Simulation summary

high quartz (SiO$_2$), (11$\bar{2}$0)-plane biaxial strain: +1.5% | GGA-PBEsol | energy relative to the unstrained cell 3.587 meV/atom | mean in-plane stress, positive in tension 3.113 GPa